DFT results

At the r2SCAN+rVV10 level, the reaction Ti(NMe2)4 → Ti(NMe2)3* + NMe2* (dissociative adsorption) on clean (0001) surface of Ru (1.01 nm² cell) shows a q$_B$(reacting Ru, TS) of -0.09 e, a q$_B$(reacting Ti, TS) of 1.85 e and a q$_B$(reacting N, TS) of -1.12 e.